Formula & Symmetry & Case & Theory & Remark & Computed band gap [eV] & measured \\
\hline
Mo2VS3Se3 & Cm & sheet, 1 layer & rev-vdW-DF2 & - & 0.00 & - \\
orthorhombic Li2 O6 Ru1 Sn1(100) surface & Pnn2 & 9.8 Å thick & HSE06 & - & 1.13 & - \\
Ta4SnC2As & P-6m2 & - & HSE06 & - & 0.00 & - \\
tetragonal titanium rhodium silicide Ti$_{2}$RhSi$_{2}$ & #127 & - & vdW-DF3-opt1 & - & 0.00 & - \\
monoclinic NbPtS$_{2}$Se$_{2}$ & #6 & 2D form, 3 layers & optB88-vdW & - & 0.00 & - \\
Sr-Pd-In compound Sr$_{2}$PdIn$_{2}$ & - & thin (001)-oriented layer, about 11 Å thick (on the ordered crystal's own axes), with Sn for the outermost In & HSE06 & - & 0.00 & - \\
hexagonal Pd$_{6}$Sb$_{2}$P & #189 & (10-10) slab, 18.0 Å film & PBEsol & - & 0.00 & - \\
hexagonal Ru-Co compound Ru$_{2}$Co & #187 & - & HSE06 & - & 0.00 & - \\
tetragonal ScNi$_{2}$B$_{2}$C & #139 & - & LDA & - & 0.00 & band gap 0 eV (a metal, no gap) \\
Cs2MgCl4 & I4/mmm & (100) surface, 5.1 Å film & r2SCAN & - & 5.18 & - \\
Pd2AuBi4 & R-3m & (10-11) surface, 7.8 Å film & HISS & - & 0.00 & - \\
triclinic cesium indium bromide CsInBr$_{3}$ & #2 & (010) slab, 7.5 Å film & PBEsol & - & 2.83 & - \\
orthorhombic Au-Ag compound Au$_{2}$Ag$_{3}$ & #43 & (010) slab, 10.5 Å film & HSEsol & - & 0.00 & - \\
orthorhombic yttrium molybdenum oxide YMoO$_{3}$ & #62 & (100) slab, 5.9 Å film & PBEsol & not the ground state & 0.16 & - \\
orthorhombic Ta-Mo compound Ta$_{5}$Mo & #65 & (010) slab, 6.9 Å film & PBEsol+DMFT & - & 0.00 & - \\
Ti5WCo4 & P4/mmm & - & r2SCAN & - & 0.00 & - \\
cubic tantalum osmium antimonide TaOsSb & #216 & (110) slab, 6.5 Å film & HSEsol & - & 0.00 & - \\
cubic zirconium sulfide ZrS$_{2}$ & #227 & (001) slab, 12.9 Å film & HISS & - & 1.75 & bulk ZrS2 (C6, P-3m1): band gap 1.68 eV (indirect) \\
monoclinic cesium strontium zinc selenide Cs$_{2}$SrZn$_{2}$Se$_{4}$ & #12 & (010) slab, 6.3 Å film & PBEsol & - & 0.70 & - \\
D024 TiPt$_{3}$ & #194 & - & HSE06 & - & 0.00 & - \\
hexagonal YHBrI & #186 & 2D form, 3 layers & HISS & - & 4.42 & - \\
W5Mo3 & R32 & (10-10) surface, 6.1 Å film & HISS & - & 0.00 & - \\
Pd2Ni2Zn3 & R-3m & (10-11) surface, 7.0 Å film & PBEsol & - & 0.00 & - \\
rhombohedral barium thorium antimonide BaThSb$_{2}$ & #166 & (11-20) slab, 9.2 Å film & HISS & - & 0.90 & - \\